DFT results

Within HSE06@PBE, magnesium zinc cadmium telluride (Mg3ZnCd2Te6) (Cm, No. 8) is found to have a calculated lowest direct band-gap energy E_dir of 2.086 eV.